DFT results

compound & space group & functional & result \\
\hline
La₄Sn₂As & I4̄2d, #122 & r²SCAN & Js 0.036 T; spin polarisation at the Fermi level 28 % \\
CaNiAs & P6₃/mmc, #194 & r²SCAN & Js 0.043 T; spin polarisation at the Fermi level -31 % \\
Cu₃S₂ & R32, #155 & r²SCAN & Js 0.13 T; spin polarisation at the Fermi level -44 % \\
Na5EuNbP4 & Cc & r²SCAN & Js 0.30 T \\
Y₈Se & P6̄2m, #189 & r²SCAN & Js 0.006 T; spin polarisation at the Fermi level 2 % \\
SrCa₃Mg & Pm3̄m, #221 & r²SCAN & Js 0.020 T; spin polarisation at the Fermi level -13 % \\
Fe2Ni2Ga & R-3m & r²SCAN & Js 1.33 T; spin polarisation at the Fermi level -63 % \\
CoRuS4 & P21/c & r²SCAN & Js 0.13 T; spin polarisation at the Fermi level 100 % \\
V3Co3Ga2 & Pn-3m & r²SCAN & Js 0.32 T; spin polarisation at the Fermi level 23 % \\
Ti₂CrCoPt₂Al₂ & P4̄m2, #115 & r²SCAN & Js 0.10 T; spin polarisation at the Fermi level 99 % \\
In₃Cr₂Cl₇ & C2/m, #12 & r2SCAN+U+rVV10 & Js 0.31 T; spin polarisation at the Fermi level 100 % \\
RbBe2UCl8 & R-3 & r2SCAN+U & Js 0.11 T \\
Zr₂CrCo₃ & R3̄m, #166 & r²SCAN & Js 0.67 T; spin polarisation at the Fermi level 4 % \\
Mn₃FeRh₁₂ & P4/mmm, #123 & r²SCAN & Js 0.033 T; spin polarisation at the Fermi level -7 % \\
SrLaOsO₆ & P3̄1c, #163 & r²SCAN & Js 0.083 T; spin polarisation at the Fermi level 100 % \\
Mg₂V₃O₈ & P6₃mc, #186 & r2SCAN+U & Js 0.26 T \\